Calculated properties

Formula & Symmetry & Method & Heat of formation [eV/atom] \\
\hline
tetragonal Cs$_2$CuHgCl$_6$ (cesium copper mercury chloride) & No. 139 & r²SCAN+rVV10 & -1.50 \\
La2Ni9Ga & Cmmm & r2SCAN meta-GGA & -0.32 \\
tetragonal SrMgPd$_5$P$_2$ (strontium magnesium palladium phosphide) & No. 123 & r2SCAN meta-GGA & -0.81 \\
tetragonal CeNiBeP$_2$ (cerium nickel beryllium phosphide) & No. 119 & r2SCAN meta-GGA & -0.96 \\
tetragonal Sr$_2$Rh$_3$PtGe$_4$ (strontium rhodium platinum germanide) & No. 115 & r2SCAN meta-GGA & -0.75 \\
monoclinic Tl$_2$SnS$_2$ (thallium tin sulfide) & No. 14 & r²SCAN+rVV10 & -0.44 \\
triclinic TaSbF$_{10}$ & No. 2 & r²SCAN+rVV10 & -2.96 \\
monoclinic GdNi$_2$O$_4$ (gadolinium nickel oxide) & No. 15 & r²SCAN+U & -1.98 \\
hexagonal Gd-Mg-Hg-In compound Gd$_3$Mg$_3$HgIn$_2$ & No. 189 & r2SCAN meta-GGA & -0.49 \\
monoclinic KCuMnTe$_3$ (potassium copper manganese telluride) & No. 11 & r²SCAN+rVV10 & -0.56 \\
orthorhombic Rb$_3$PbCl$_5$ (rubidium lead chloride) & No. 62 & r²SCAN+rVV10 & -2.03 \\
orthorhombic Y-Pt-In compound Y$_6$Pt$_2$In & No. 71 & r2SCAN meta-GGA & -0.82 \\